Calculated properties

LAK gives Zr3Cu4Ge2 (No. 189) (r2SCAN structure) a ballistic conductance per area (across the (0001) plane) of 0.209 ×10¹⁵ S/m², a ballistic conductance per area (across the (10-10) plane) of 0.224 ×10¹⁵ S/m², a ballistic conductance per area (across the (11-20) plane) of 0.222 ×10¹⁵ S/m² and a ballistic conductance per area (across the (10-11) plane) of 0.233 ×10¹⁵ S/m². r2SCAN+SOC predicts that SrPdGe3 (No. 107) (r2SCAN structure) has a ballistic conductance per area (across the (001) plane) of 0.383 ×10¹⁵ S/m², a ballistic conductance per area (across the (100) plane) of 0.521 ×10¹⁵ S/m², a ballistic conductance per area (across the (110) plane) of 0.518 ×10¹⁵ S/m², a ballistic conductance per area (across the (101) plane) of 0.507 ×10¹⁵ S/m² and a ballistic conductance per area (across the (111) plane) of 0.509 ×10¹⁵ S/m². r2SCAN gives AlB2-type LuB2 (P6/mmm) (r2SCAN structure) a ballistic conductance per area (across the (0001) plane) of 0.618 ×10¹⁵ S/m², a ballistic conductance per area (across the (10-10) plane) of 0.705 ×10¹⁵ S/m², a ballistic conductance per area (across the (11-20) plane) of 0.702 ×10¹⁵ S/m² and a ballistic conductance per area (across the (10-11) plane) of 0.690 ×10¹⁵ S/m². r2SCAN gives ThCr2Si2-type YIr2Si2 (remark: not checked against measurements) a ballistic conductance per area (across the (001) plane) of 0.544 ×10¹⁵ S/m², a ballistic conductance per area (across the (100) plane) of 0.388 ×10¹⁵ S/m², a ballistic conductance per area (across the (110) plane) of 0.371 ×10¹⁵ S/m², a ballistic conductance per area (across the (101) plane) of 0.417 ×10¹⁵ S/m², a ballistic conductance per area (across the (111) plane) of 0.397 ×10¹⁵ S/m² and a ballistic conductance per area (mean over all planes) of 0.444 ×10¹⁵ S/m². r2SCAN gives La2H5 (No. 141) (r2SCAN structure) a ballistic conductance per area (across the (001) plane) of 0.229 ×10¹⁵ S/m², a ballistic conductance per area (across the (100) plane) of 0.157 ×10¹⁵ S/m², a ballistic conductance per area (across the (110) plane) of 0.147 ×10¹⁵ S/m², a ballistic conductance per area (across the (101) plane) of 0.185 ×10¹⁵ S/m² and a ballistic conductance per area (across the (111) plane) of 0.169 ×10¹⁵ S/m². r2SCAN predicts that HfRe2 (No. 194) (r2SCAN structure) has a ballistic conductance per area (across the (0001) plane) of 0.637 ×10¹⁵ S/m², a ballistic conductance per area (across the (10-10) plane) of 0.576 ×10¹⁵ S/m², a ballistic conductance per area (across the (11-20) plane) of 0.586 ×10¹⁵ S/m² and a ballistic conductance per area (across the (10-11) plane) of 0.616 ×10¹⁵ S/m². PBEsol predicts that C40 TaSi2 (r2SCAN structure) has a ballistic conductance per area (across the (0001) plane) of 0.350 ×10¹⁵ S/m², a ballistic conductance per area (across the (10-10) plane) of 0.365 ×10¹⁵ S/m², a ballistic conductance per area (across the (11-20) plane) of 0.378 ×10¹⁵ S/m² and a ballistic conductance per area (across the (10-11) plane) of 0.390 ×10¹⁵ S/m². r2SCAN+SOC predicts that Li2AuTl (No. 216) (r2SCAN structure) (remark: the lattice has imaginary phonons at 295 K in one or more functionals) has a ballistic conductance per area (across the (001) plane) of 0.691 ×10¹⁵ S/m², a ballistic conductance per area (across the (110) plane) of 0.683 ×10¹⁵ S/m² and a ballistic conductance per area (across the (111) plane) of 0.699 ×10¹⁵ S/m². r2SCAN+SOC gives Ta5Ge3B (P63/mcm) (r2SCAN structure) a ballistic conductance per area (across the (0001) plane) of 0.491 ×10¹⁵ S/m², a ballistic conductance per area (across the (10-10) plane) of 0.356 ×10¹⁵ S/m², a ballistic conductance per area (across the (11-20) plane) of 0.357 ×10¹⁵ S/m² and a ballistic conductance per area (across the (10-11) plane) of 0.440 ×10¹⁵ S/m². HSE06 predicts that Zr5Sb3Se (P63/mcm) (r2SCAN structure) has a ballistic conductance per area (across the (0001) plane) of 0.433 ×10¹⁵ S/m², a ballistic conductance per area (across the (10-10) plane) of 0.297 ×10¹⁵ S/m², a ballistic conductance per area (across the (11-20) plane) of 0.300 ×10¹⁵ S/m² and a ballistic conductance per area (across the (10-11) plane) of 0.404 ×10¹⁵ S/m². PBEsol predicts that Pd2B (No. 58) (remark: not checked against measurements) has a ballistic conductance per area (across the (111) plane) of 0.559 ×10¹⁵ S/m² and a ballistic conductance per area (mean over all planes) of 0.633 ×10¹⁵ S/m². PBEsol predicts that CrB-type SrSi (r2SCAN structure, axes c < a < b) has a ballistic conductance per area (across the (001) plane) of 0.270 ×10¹⁵ S/m², a ballistic conductance per area (across the (100) plane) of 0.182 ×10¹⁵ S/m², a ballistic conductance per area (across the (010) plane) of 0.124 ×10¹⁵ S/m², a ballistic conductance per area (across the (110) plane) of 0.182 ×10¹⁵ S/m², a ballistic conductance per area (across the (101) plane) of 0.243 ×10¹⁵ S/m² and a ballistic conductance per area (across the (011) plane) of 0.259 ×10¹⁵ S/m². r2SCAN predicts that LaOs4Sb12 (No. 204) (r2SCAN structure) has a ballistic conductance per area (across the (001) plane) of 0.200 ×10¹⁵ S/m², a ballistic conductance per area (across the (110) plane) of 0.208 ×10¹⁵ S/m² and a ballistic conductance per area (across the (111) plane) of 0.214 ×10¹⁵ S/m². PBEsol predicts that LaNiSi (No. 109) (r2SCAN structure) has a ballistic conductance per area (across the (001) plane) of 0.243 ×10¹⁵ S/m², a ballistic conductance per area (across the (100) plane) of 0.377 ×10¹⁵ S/m², a ballistic conductance per area (across the (110) plane) of 0.403 ×10¹⁵ S/m², a ballistic conductance per area (across the (101) plane) of 0.373 ×10¹⁵ S/m² and a ballistic conductance per area (across the (111) plane) of 0.397 ×10¹⁵ S/m². r2SCAN+SOC predicts that Pd3Ga7 (No. 229) (r2SCAN structure) has a ballistic conductance per area (across the (001) plane) of 0.447 ×10¹⁵ S/m², a ballistic conductance per area (across the (110) plane) of 0.413 ×10¹⁵ S/m² and a ballistic conductance per area (across the (111) plane) of 0.424 ×10¹⁵ S/m². PBEsol gives YPdSn (No. 62) (r2SCAN structure, axes b < a < c) a ballistic conductance per area (across the (111) plane) of 0.430 ×10¹⁵ S/m². LAK predicts that SrPb3 (No. 221) (r2SCAN structure) (remark: the lattice has imaginary phonons at 295 K in one or more functionals) has a ballistic conductance per area (across the (001) plane) of 0.269 ×10¹⁵ S/m², a ballistic conductance per area (across the (110) plane) of 0.282 ×10¹⁵ S/m² and a ballistic conductance per area (across the (111) plane) of 0.281 ×10¹⁵ S/m². r2SCAN predicts that B2 AgCd (r2SCAN structure) (remark: the lattice has imaginary phonons at 295 K in one or more functionals) has a ballistic conductance per area (across the (001) plane) of 0.829 ×10¹⁵ S/m², a ballistic conductance per area (across the (110) plane) of 0.805 ×10¹⁵ S/m² and a ballistic conductance per area (across the (111) plane) of 0.855 ×10¹⁵ S/m². PBEsol gives ScOsB2 (No. 62) (r2SCAN structure, axes b < a < c) a ballistic conductance per area (across the (001) plane) of 0.239 ×10¹⁵ S/m², a ballistic conductance per area (across the (100) plane) of 0.284 ×10¹⁵ S/m², a ballistic conductance per area (across the (010) plane) of 0.246 ×10¹⁵ S/m², a ballistic conductance per area (across the (110) plane) of 0.273 ×10¹⁵ S/m², a ballistic conductance per area (across the (101) plane) of 0.258 ×10¹⁵ S/m² and a ballistic conductance per area (across the (011) plane) of 0.241 ×10¹⁵ S/m². LAK predicts that Laves phase CsBi2 (Fd-3m) (r2SCAN structure) (remark: without dispersion, so weakly bound layers or chains may lie too far apart) has a ballistic conductance per area (across the (001) plane) of 0.489 ×10¹⁵ S/m², a ballistic conductance per area (across the (110) plane) of 0.498 ×10¹⁵ S/m² and a ballistic conductance per area (across the (111) plane) of 0.444 ×10¹⁵ S/m². r2SCAN+SOC predicts that YMg4Cu (No. 65) (r2SCAN structure, axes c < a < b) has a ballistic conductance per area (across the (111) plane) of 0.465 ×10¹⁵ S/m². r2SCAN gives Ca2MgPt2 (No. 71) (r2SCAN structure, axes a < b < c) a ballistic conductance per area (across the (001) plane) of 0.382 ×10¹⁵ S/m², a ballistic conductance per area (across the (100) plane) of 0.523 ×10¹⁵ S/m², a ballistic conductance per area (across the (010) plane) of 0.558 ×10¹⁵ S/m², a ballistic conductance per area (across the (110) plane) of 0.547 ×10¹⁵ S/m², a ballistic conductance per area (across the (101) plane) of 0.524 ×10¹⁵ S/m² and a ballistic conductance per area (across the (011) plane) of 0.527 ×10¹⁵ S/m². LAK predicts that MnP-type PdSi (r2SCAN structure, axes b < a < c) has a ballistic conductance per area (across the (111) plane) of 0.553 ×10¹⁵ S/m². PBEsol gives dhcp La (r2SCAN structure) (remark: the structure isn't fully relaxed; the lattice has imaginary phonons at 295 K in one or more functionals) a ballistic conductance per area (across the (0001) plane) of 0.628 ×10¹⁵ S/m², a ballistic conductance per area (across the (10-10) plane) of 0.584 ×10¹⁵ S/m², a ballistic conductance per area (across the (11-20) plane) of 0.586 ×10¹⁵ S/m² and a ballistic conductance per area (across the (10-11) plane) of 0.595 ×10¹⁵ S/m². r2SCAN+SOC predicts that HfSb (No. 198) (r2SCAN structure) has a ballistic conductance per area (across the (001) plane) of 0.389 ×10¹⁵ S/m², a ballistic conductance per area (across the (110) plane) of 0.386 ×10¹⁵ S/m² and a ballistic conductance per area (across the (111) plane) of 0.396 ×10¹⁵ S/m². r2SCAN+SOC gives YPtAl (Pnma) (r2SCAN structure, axes b < a < c) a ballistic conductance per area (across the (111) plane) of 0.373 ×10¹⁵ S/m². PBEsol predicts that NbRh (No. 51) (remark: not checked against measurements; the lattice has imaginary phonons at 295 K in one or more functionals) has a ballistic conductance per area (across the (111) plane) of 1.06 ×10¹⁵ S/m² and a ballistic conductance per area (mean over all planes) of 0.957 ×10¹⁵ S/m². HSE06 predicts that skutterudite BaRu4Sb12 (r2SCAN structure) has a ballistic conductance per area (across the (001) plane) of 0.104 ×10¹⁵ S/m², a ballistic conductance per area (across the (110) plane) of 0.108 ×10¹⁵ S/m² and a ballistic conductance per area (across the (111) plane) of 0.109 ×10¹⁵ S/m². r2SCAN predicts that Li3Al2 (No. 166) (r2SCAN structure) has a ballistic conductance per area (across the (0001) plane) of 0.405 ×10¹⁵ S/m², a ballistic conductance per area (across the (10-10) plane) of 0.452 ×10¹⁵ S/m², a ballistic conductance per area (across the (11-20) plane) of 0.444 ×10¹⁵ S/m² and a ballistic conductance per area (across the (10-11) plane) of 0.439 ×10¹⁵ S/m². PBEsol predicts that Zr2CuGe4 (No. 63) (r2SCAN structure, axes c < a < b) has a ballistic conductance per area (across the (001) plane) of 0.367 ×10¹⁵ S/m², a ballistic conductance per area (across the (100) plane) of 0.389 ×10¹⁵ S/m², a ballistic conductance per area (across the (010) plane) of 0.177 ×10¹⁵ S/m², a ballistic conductance per area (across the (110) plane) of 0.388 ×10¹⁵ S/m², a ballistic conductance per area (across the (101) plane) of 0.342 ×10¹⁵ S/m² and a ballistic conductance per area (across the (011) plane) of 0.366 ×10¹⁵ S/m². r2SCAN gives Ti2CdC MAX phase (r2SCAN structure) a ballistic conductance per area (across the (0001) plane) of 0.200 ×10¹⁵ S/m², a ballistic conductance per area (across the (10-10) plane) of 0.644 ×10¹⁵ S/m², a ballistic conductance per area (across the (11-20) plane) of 0.624 ×10¹⁵ S/m² and a ballistic conductance per area (across the (10-11) plane) of 0.635 ×10¹⁵ S/m². LAK gives CaNiGe (No. 129) (r2SCAN structure) a ballistic conductance per area (across the (001) plane) of 0.339 ×10¹⁵ S/m², a ballistic conductance per area (across the (100) plane) of 0.727 ×10¹⁵ S/m², a ballistic conductance per area (across the (110) plane) of 0.731 ×10¹⁵ S/m², a ballistic conductance per area (across the (101) plane) of 0.652 ×10¹⁵ S/m² and a ballistic conductance per area (across the (111) plane) of 0.683 ×10¹⁵ S/m².